Q: What does DD-RSH-CAM give for interstitial Mo in anatase TiO2 [I41/amd] (remark: a lower state may be missing; an unsure finite-size correction; this method missed its lab check on levels)?
A: The spectral width of the emission at T = 300 K (e⁻ capture, initial q = +6) is 0.75 eV.

Q: What does HSE06-D3(BJ)//r2SCAN+rVV10 with a ωB97M-V cluster correction give for the etch step (*Si)GeCl3 → *SiCl + GeCl2(g) (GeCl2 leaving; once the site has reacted with 2 Cl2) on Si0.5Ge0.5(100)-(2×1), with one Cl on each dimer atom (at a site where one Ge atom starts bonded to Cl at 2.17, Cl at 2.17, Cl at 2.17, Si at 2.52 Å, 1.22 nm² cell) (remark: r2SCAN+rVV10 missed its lab check on desorption; includes the strain of a crowded layer; one random arrangement of the alloy)?
A: The overall reaction energy to the desorbed products is -0.31 eV and the E$_{des}$(product) is 0.45 eV.